First-principles data

[DFT-PBEsol] ε-Ag3Sn, -2.4% biaxial strain parallel to (001): mean in-plane stress σ∥ (positive = tensile) = -2.963 GPa
[DFT-PBE] KZnP (P6_3/mmc), under biaxial strain of +2% in the (0001) plane, other dimensions fixed: mean in-plane stress σ∥ (positive = tensile) = 2.595 GPa